Calculated properties

orthorhombic Ga2 Ge1 O5 (Pnnm), P = 20 GPa; optPBE-vdW; computed electronic band gap: 3.16 eV
trigonal Ga2 In1 Se2 Te1 (P3m1), -2% isotropic strain within the (0001) plane; GW (G0W0@HSE06); computed electronic band gap: 1.69 eV
monoclinic Mg3 N4 Pb1 Sr1 (Cm), under uniaxial strain of +3% in the [001] direction; TPSS; computed electronic band gap: 0.46 eV
tetragonal Rh1 Ta1 (P4/mmm); hybrid DFT (HSE06); computed electronic band gap: 0.00 eV; vs measured: Rh1 Ta1 (phase not stated): band gap 0 eV (a metal, no gap)